Computed values

Cl adsorbed on clean GaAs(110), coverage 13.3 nm⁻², 1.35 nm² surface cell
functional: r2SCAN+rVV10
remark: a rebuilt layer, which a real surface needn't reach
mean Bader charge after the modification (surface As bonded to 1 Cl of the added atoms): 0.65 e